DFT results

formula; system; theory; mass-weighted displacement ΔQ between the charge states (+2/+1) [amu^½ Å]; largest displacement of an atom between the charge states (+2/+1) [Å]
monoclinic hafnium oxide; N(i), net magnetization 1 μB (q = +2), 0 μB (q = +1); DD-r2SCAN; 3.56; 0.43